crystal; space group; case; theory; remark; result
Zn2SnO4 (P4122) with 6.25% Cl substitution for O (3.1×10²¹ cm⁻³); -; periodic array of neutral dopants, site beside 3 Zn and 1 Sn, at the undoped r2SCAN lattice, no spin-orbit coupling; HSE06 on r2SCAN geometries; this method missed its lab check; "Drude effective mass in the c direction of the dopant-free host with the same number of electrons in rigid bands 0.556 m₀; conductivity effective mass perpendicular to c (pristine host, rigid-band model, same electron density) 0.573 m₀"
w-AlN; -; pair made of H at an interstitial site and a B dopant on an Al site, net magnetization 1 μB (q = 0), 0 μB (q = -1), metastable geometry for q = -1; DFT-HSE06; "one charge is never the lowest (negative U); such barriers missed their lab check, and real ones can be far lower"; "electron capture barrier E_b (classical, CCD, initial charge state q = 0) 0.04 eV; Marcus activation energy for electron capture by the defect in charge state 0 0.05 eV"
rutile (TiO2); -; Zn dopant on a Ti site, charge -1, spin 1/2, about Cs symmetry, nucleus: Ti with 6 O at 1.83 to 2.09 Å, 2.09 Å from the atom with the most spin; DFT-HSE06; this charge is never the stable one; "integrated p spin density inside the atomic PAW sphere -0.003 electrons; d-projected spin magnetization within the atom's PAW sphere -0.017 electrons"
α-cristobalite SiO2(101) with a single-silanol density of 4.9 nm⁻², plus 1.2 HF/nm²; -; recoil ejection of H2O from the surface, H2O given 0.8522 eV along the outward surface normal as one unit, without covalent bonds to the substrate, H 0.12 Å beneath the top atom, 1.63 nm² cell, T = 0 K, one MD run; r2SCAN molecular dynamics; may be off, as the trajectory didn't conserve energy well; "E_k of H2O normal to the surface (t = 17.8 fs) 0.73 eV; E_k of H2O normal to the surface (t = 37.3 fs) 0.53 eV; E_k of H2O normal to the surface (t = 59.8 fs) 0.36 eV; E_k of H2O normal to the surface (t = 88.3 fs) 0.24 eV"
MoCl4* → MoCl3* + Cl* over Si-terminated Mo3Si(110) in the presence of 3.7 N(CH3)2 per nm²; -; slab cell with a surface area of 1.35 nm²; harmonic transition-state theory on optB88-vdW//rev-vdW-DF2; "the same calculation in rev-vdW-DF2 missed its lab check on clean surfaces' barriers; the layer rearranges into a higher form than its reference, and a lower one may exist; the search may have missed a lower arrangement of the layer; may be too fast, as any rise to the separated fragments isn't counted"; "base-10 logarithm of the forward reaction rate constant in s⁻¹ at 200 °C 7.3; base-10 logarithm of the forward reaction rate constant in s⁻¹ at 300 °C 8.3; base-10 logarithm of the forward reaction rate constant in s⁻¹ at 400 °C 9.0; base-10 logarithm of the reaction probability per incident gas molecule at 300 °C, if not blocked by the layer 0.0"
m-HfO2; -; pair made of a Ti dopant on a Hf site and a N dopant on an O site, charge 0, spin 1/2, on the O site with 3 Hf at a mean 2.08 Å, about C1 symmetry, nucleus: O with 3 Hf at 2.02 to 2.16 Å, 2.81 Å from the atom with the most spin; DFT-HSE06; this charge is never the stable one; "a_iso(¹⁷O) -9.34 MHz; uniaxial hyperfine constant b of the oxygen-17 nucleus (A∥ = a + 2b) -4.69 MHz; ¹⁷O quadrupolar coupling constant C_Q 0.90 MHz; EFG asymmetry parameter η 0.77; net spin within the atom's Voronoi cell 0.027 electrons; l = 0 projected spin population in the atom's PAW sphere 0.001 electrons"
orthorhombic-phase Hf0.5Zr0.5O2 layer contacted on both sides by W(001), with oxygen added at 6.0 atoms nm⁻²; -; "O atom (bonded to 2 W at 2.19 to 2.20 Å and 2 Hf at 2.23 to 2.25 Å; 2.6 Å from the defect's centre; 1.6 Å into the orthorhombic Hf0.5Zr0.5O2 from the electrode's outer plane that the polarization points away from) at an O vacancy (1.4 Å outside the electrode's outer plane that the polarization points away from) in a stack"; LAK ΔSCF on r2SCAN geometries; "atoms' shifts narrowly missed their lab check; one small model of the interface; the stack has a lower, rebuilt form; atoms move off their sites; the defect has rebonded away from its first site"; ΔE_B(O 1s) relative to the same atom in the defect-free system 0.69 eV
2H-MoS2; P63/mmc; N on S's site next to Ta on Mo's site, 2H polytype, at the measured lattice, charge -1, Cs symmetry, local vibrational mode: the highest of 3, mainly a stretch of Ta-N; DFT-HSE06; -; harmonic wavenumber 614 1/cm
reaction HiPr-amd* → iPr-amd* + H* on Al/Cu-terminated θ-CuAl2(101); -; HiPr-amd: N,N'-diisopropylacetamidine, iPr-amd: N,N'-diisopropylacetamidinate; RPBE//rev-vdW-DF2; -; "intrinsic activation energy of the surface step, from the adsorbed reactant 1.05 eV; energy of the activated complex relative to the reactant in the gas phase 0.84 eV"
silicon (100) surface (2×1) whose dimers each carry one hydrogen atom and one NH2 group, with all the groups on the same side of the row; -; "Cl atom (in ClH2Si; bonded to Si; accepting an H bond from N) of the adsorbed product of the step N-H* + SiH2Cl2 → N-SiH2Cl* + HCl, surface coverage 0.85 nm⁻²"; PBEsol ΔSCF on r2SCAN+rVV10 geometries; "its lab check passed, but had no case like this; the product may have lower forms"; BE(Cl 2p3/2) relative to E_vac of the surface prior to adsorption (single-line experimental calibration) 204.16 eV
cross-layer V_S–Se_S complex in freestanding single-layer 2H-WS2; -; -; DFT-HSE06; -; "lowest-energy charge state for a mid-gap Fermi level 0.00 e; maximum stable charge state 0.00 e; lowest stable charge state -1 e"
wurtzite ZnO; P63mc; Si on Zn's site next to a vacancy of Zn, charge 0, C1 symmetry, local vibrational mode: the 3rd highest of 5 found about its light atoms; RPBE at r2SCAN's lattice; "its lab check passed, but had no case like this; further local modes may be missing"; harmonic wavenumber 797 1/cm
Ge(111):H; -; "reaction Ge2H6(g) + H* → GeH3* + GeH4(g) (exchange with a surface group; the molecule's Ge atom gives one of its own H atoms to the leaving group, and takes the surface's) at a surface Ge atom, in-plane supercell area 1.25 nm²"; transition-state theory on rev-vdW-DF2//r2SCAN+rVV10; not checked against measurements; "log10 of the gas-surface reaction rate in s⁻¹ per free site at a reactant gas pressure of 1 Torr and 300 °C -7.1; log10 of the gas-surface reaction rate in s⁻¹ per free site at a reactant gas pressure of 1 Torr and 400 °C -5.5; log10 of the gas-surface reaction rate in s⁻¹ per free site at a reactant gas pressure of 1 Torr and 500 °C -4.4; base-10 logarithm of the rate constant (s⁻¹) at 300 °C, with the adsorbed state as the initial state 1.9; base-10 logarithm of the rate constant (s⁻¹) at 400 °C, with the adsorbed state as the initial state 3.6"
initially bare GaAs(110), after adsorbing 5.9 Br per nm²; -; removal of one surface atom as GaBr(g), 1.35 nm² cell; RPBE//r2SCAN+rVV10; "not checked against measurements; a rebuilt layer, which a real surface needn't reach; an upper bound"; lowest removal energy found among the sites, with any ligands supplied by the surface 1.07 eV
amorphous oxide of Ga and Zn in the atomic ratio 1:2; -; "O atom (bonded to 2 Ga and 1 Zn; 3.54 Å from the defect) at interstitial H (charge -1; as H on metal; nearest metals Zn at 1.7 Å, Zn at 1.7 Å, Zn at 2.6 Å, Ga at 2.7 Å and Zn at 2.7 Å)"; LAK on r2SCAN geometries; "such values missed their lab check; a learned potential made the glass; usually not the lowest form at this charge"; ¹⁷O quadrupole coupling constant (C_Q) 4.39 MHz
the reaction CH3CH2I* → C2H5* + I* on Ir(111) precovered with 4.8 I per nm²; -; 1.03 nm² cell; optB88-vdW//rev-vdW-DF2; "the same calculation in rev-vdW-DF2 missed its lab check on clean surfaces' barriers; further bonds break past the saddle"; "intrinsic activation energy of the surface step, from the adsorbed reactant 0.36 eV; reverse activation energy relative to the separately adsorbed products 0.97 eV; TS energy shift, covered minus clean surface, gas-referenced 0.58 eV"
α-Al2O3; R-3c; Hf on Al's site, charge +1; r2SCAN + T-matrix; "not checked against measurements; the defect's scattering is probably a little low; a charged defect's resonance can depend on the cell's size"; first (lowest) phonon-scattering resonance frequency, from phase shifts, whether sharp or broad 3.5 THz
substitutional Cu at the Si site 5.0 Å below the Si/Ti-terminated TiSi(210) surface; -; axes labelled so that b < c < a; r2SCAN+rVV10 on rescaled rev-vdW-DF2 geometries; the same calculation in rev-vdW-DF2 missed its lab check on pure metals; substitution energy of Cu for Si relative to bulk Cu and bulk Si 1.37 eV
Al; Fm-3m; nickel atoms randomly occupying aluminum lattice sites, c = 12.0/100 per lattice site; DFT-PBEsol; -; density of states at the Fermi level 0.40 states/(eV atom)
La,Ta-codoped polar orthorhombic Hf0.5Zr0.5O2 (Pca2₁) with 6.25% La and 6.25% Ta on the cation sites; -; (001) film, 0% biaxial strain, Hf14Zr14La2Ta2O64 SQS cell, homogeneous polarization switching via Pbcm with O crossing the cation planes; DFT-r2SCAN; not checked against measurements; "ferroelectric switching energy barrier 152.6 meV per formula unit; energy of the polarization-reversed state with respect to the starting state, for a fixed dopant arrangement 0.3 meV per formula unit; c-axis spontaneous polarization, half the polarization change on switching 70.0 μC/cm²"
Pd2Si; P-62m; Be in solid solution, chemical-potential range limited by precipitation of the pure elements or by vacancies forming spontaneously, without other compounds as competing phases; PBEsol on r2SCAN geometries; not checked against measurements; "equilibrium interstitial diffusion activation energy Q in the Pd-rich limit, measured from its lowest-energy site 3.02 eV; equilibrium interstitial diffusion activation energy Q in the Si-rich limit, measured from its lowest-energy site 1.77 eV"
amorphous oxide of Ga and Zn in the atomic ratio 1:1; -; "O atom (bonded to 2 Ga and 1 Zn; 2.68 Å from the defect) at interstitial H (charge -1; as H on metal; nearest metals Ga at 1.6 Å, Ga at 2.5 Å, Zn at 2.7 Å, Ga at 2.8 Å and Zn at 3.0 Å)"; DFT-r2SCAN; "not checked against measurements; a learned potential made the glass; usually not the lowest form at this charge; includes a lasting rearrangement of the glass; without the cell's charged background, about 0.2 eV higher per unit of positive charge; with the core hole its sign may differ"; "O 1s binding energy shift in the initial-state approximation, relative to the O mean in the pristine film -0.35 eV; initial-state O 1s core-level binding energy shift relative to the same atom in the defect-free structure 0.05 eV"
Co(CH3N(CH2)CH2CH2N(CH3)CH3)Cl2* → CoCl2* + CH3N(CH2)CH2CH2N(CH3)CH3* on CoSi2(110) (mixed Co/Si termination); -; -; optB88-vdW//rev-vdW-DF2; the same calculation in rev-vdW-DF2 missed its lab check; intrinsic activation energy of the surface step, from the adsorbed reactant 0.37 eV
InAlP2 (P-4m2) with C replacing 3.12% of the P atoms, i.e. 6.8×10²⁰ C atoms per cm³; -; ordered alloy, periodic dopants in charge state q = 0, undoped lattice parameters from r2SCAN, w/o SOC; TASK on r2SCAN geometries; not checked against measurements; "E_V − E_F 0.211 eV; distance of the Fermi level below the bottom of the conduction band 2.772 eV"
rocksalt (RS) Al0.75Sc0.25N supercell with substitutional doping of 2.08 Be per 100 cations and 2.08 O per 100 anions; -; cell and ions relaxed to zero stress, single Al35Sc12BeN47O SQS cell; r2SCAN+rVV10; this method missed its lab check; relative energy with respect to the wurtzite phase 165.2 meV per formula unit
Ti(0001) bearing 0.8 terrace I per nm²; -; etch step *TiI3 + *I → TiI4(g) (the Ti is an adatom, and takes I from the terrace), 1.19 nm² slab cell; transition-state theory on r2SCAN+rVV10; "not checked against measurements; r2SCAN+rVV10's magnetism here may be an artefact; the products lie above the transition state"; "log10(k/s⁻¹) for barrier crossing at 25 °C 5.2; log10(k/s⁻¹) for barrier crossing at 250 °C 8.3; log10(k/s⁻¹) for barrier crossing at 600 °C 10.0"
amorphous oxide of In and Zn in the atomic ratio 2:1; -; "O atom (neighbours Zn at 1.92 Å (which has 3 O), Zn at 1.98 Å (4 O), In at 2.11 Å (5 O), In at 2.57 Å (5 O); 2.47 Å from the defect) at interstitial H (charge -1; as H on metal; nearest metals In at 1.7 Å, Zn at 1.8 Å, In at 2.1 Å, In at 3.3 Å and In at 3.4 Å)"; r2SCAN ΔSCF; "not checked against measurements; a learned potential made the glass; usually not the lowest form at this charge; without the cell's charged background, about 0.2 eV higher per unit of positive charge"; O 1s core-level binding energy shift relative to the O average in the defect-free film -0.20 eV
glassy In2O3; -; "O atom (bonded to 4 In; 3.21 Å from the defect) at an O vacancy holding one H (charge +1; as H on metal; the missing O was bonded to 4 In; nearest metals In at 2.3 Å, In at 2.4 Å, In at 2.5 Å, In at 2.6 Å and In at 3.5 Å)"; DFT-r2SCAN; "such values missed their lab check; a learned potential made the glass"; "¹⁷O quadrupole coupling constant (C_Q) 2.18 MHz; EFG asymmetry parameter η 0.37"
amorphous oxide of In and Zn in the atomic ratio 1:5; -; "Zn atom (neighbours O at 1.94, 1.95, 1.99 and 2.04 Å; nearest metal Zn at 2.76 Å; 2.49 Å from the defect) at interstitial H (charge +1; as a hydroxyl; nearest metals Zn at 2.2 Å, Zn at 2.4 Å, Zn at 2.5 Å, Zn at 2.6 Å and Zn at 3.0 Å)"; LAK ΔSCF on r2SCAN geometries; "not checked against measurements; a learned potential made the glass; includes a lasting rearrangement of the glass; without the cell's charged background, about 0.2 eV higher per unit of positive charge"; Zn 2p core-level binding energy shift relative to the Zn average in the defect-free film 0.30 eV
Y,Ce-codoped polar orthorhombic (Pca2_1) HfO2 with Y on 6.25% and Ce on 3.12% of the cation sites and compensating vacancies on 1.56% of the O sites; -; cell and ions relaxed to zero stress, single Hf29Y2CeO63 SQS cell; DFT-HSE06; not checked against measurements; "Hill bulk modulus, B_H 210 GPa; Hill shear modulus, G_H 106 GPa"
the reaction W(CH3)6* → W(CH2)(CH3)5* + H* on Si-terminated tetragonal WSi2(112) precovered with 4.8 I per nm²; -; 1.24 nm² cell; r2SCAN+rVV10//rev-vdW-DF2; "the same calculation in rev-vdW-DF2 missed its lab check on clean surfaces' barriers; the surface itself rearranges; the layer rearranges into a higher form than its reference, and a lower one may exist; a lower path, on which other bonds change too, may exist; only an estimate, as no saddle converged"; "intrinsic activation energy of the surface step, from the adsorbed reactant 2.51 eV; energy of the activated complex relative to the reactant in the gas phase 2.08 eV"
amorphous oxide of Ga and Zn in the atomic ratio 1:5; -; "Zn atom (bonded to 4 O; 3.96 Å from the defect) (the lower in shift of 2 such) at an O vacancy (charge +2; the missing O was bonded to 1 Ga and 3 Zn; nearest metals Zn at 2.3 Å, Zn at 2.4 Å, Zn at 2.5 Å, Ga at 3.1 Å and Zn at 3.4 Å)"; DFT-r2SCAN; "not checked against measurements; a learned potential made the glass; includes a lasting rearrangement of the glass; without the cell's charged background, about 0.2 eV higher per unit of positive charge; with the core hole its sign may differ"; "Zn 1s binding energy shift in the initial-state approximation, relative to the Zn mean in the pristine film -0.02 eV; initial-state Zn 1s core-level binding energy shift relative to the same atom in the defect-free structure 0.01 eV"